DFT results

Pt4Sn (I4/m), (110) surface, 8.9 Å film; HSE06; computed band gap 0.00 eV
trigonal Al2AsSb(11-20) (P3m1), film thickness 4.2 Å; HSE06; computed band gap 2.34 eV
rhombohedral PbSnSe2 (R3m); HISS; computed band gap 0.70 eV
tetragonal RuIrCuAl(1 1 0) (P4mm), film thickness 8.1 Å; HSE06; computed band gap 0.00 eV
tetragonal Sr2FeReO6(1 0 0), film thickness 11.0 Å; BLYP (remark: doubtful); computed band gap 0.00 eV
tetragonal AgAuCu2In8 (I4/mmm); optB88-vdW; computed band gap 0.00 eV
tetragonal FeNi5(1 0 1) (P4/mmm), film thickness 11.9 Å; PBEsol; computed band gap 0.00 eV
cubic YU3Bi4 (Pm-3m); HSE06; computed band gap 0.00 eV
Ca2MgPd2 (Immm), (100) surface, 6.5 Å film; mBEEF; computed band gap 0.00 eV
NaCuBrI (P3m1); HSE06; computed band gap 2.87 eV
orthorhombic CsRbPdSe2(1 0 0) (Imm2), film thickness 7.6 Å; rev-vdW-DF2; computed band gap 0.42 eV
tetragonal ZrTiSn(1 0 0) (I4/mmm), film thickness 5.9 Å; HISS; computed band gap 0.00 eV
orthorhombic Ca6Zn5Ga(0 1 0) (Cmmm), film thickness 15.3 Å; HSE06; computed band gap 0.00 eV
monoclinic Mg2Ge2SbAs3 (C2); r2SCAN; computed band gap 0.92 eV
Nb6WPt (I4/mmm), (100) surface, 9.2 Å film; HSE06; computed band gap 0.00 eV
orthorhombic Y2BiSbO8 (Cmmm); mTASK; computed band gap 1.87 eV
tetragonal Ti2Si (I4/mcm); HSE12s; computed band gap 0.00 eV
CdTe (P42/mnm); MS-PBEl; computed band gap 1.00 eV; vs lab value: CdTe (F-43m): band gap 1.56 eV (bulk)
tetragonal Mg2PbSiP4 (I-4); evGW0@r2SCAN; computed band gap 1.70 eV
orthorhombic Ba2HfOS3(0 1 0) (Immm), film thickness 7.5 Å; HSE06; computed band gap 2.04 eV
rhombohedral In2TeSe(11-20) (R-3m), film thickness 4.2 Å; HSE06; computed band gap 0.00 eV
orthorhombic Co5NiAl2 (Amm2); WC; computed band gap 0.00 eV
orthorhombic HfTi2Cu3Ga3 (Amm2); PBEsol; computed band gap 0.00 eV
monoclinic HfTiSe4 (Pc); sX-LDA; computed band gap 0.77 eV
orthorhombic YCuMnTe3 (Cmcm), 2D slab, N = 2 layers; r2SCAN+rVV10; computed band gap 0.00 eV
hexagonal Y3PtGa3Sn2(10-10) (P-62m), film thickness 12.5 Å; optB88-vdW; computed band gap 0.00 eV
cubic BaSiF6(1 1 0) (Fm-3m), film thickness 12.1 Å; optB88-vdW; computed band gap 4.81 eV
trigonal Nb3WCN3(11-20) (P3m1), film thickness 5.9 Å; HSE06; computed band gap 0.00 eV
Ti2Al3, thin (100)-oriented layer, approx. thickness: 8 Å, orientation: {110} (parent cubic basis), substitution: Ge for outermost Al; r2SCAN; computed band gap 0.00 eV
Tl2ReCl2Br4 (C2/m); HSEsol (remark: not the ground state); computed band gap 2.20 eV
rhombohedral Cs4HgP2(11-20) (R-3m), film thickness 12.2 Å; HSE06; computed band gap 0.92 eV
tetragonal Ni5AsTe2 (I4/mmm), 2D slab, N = 2 layers; PBEsol+DMFT; computed band gap 0.00 eV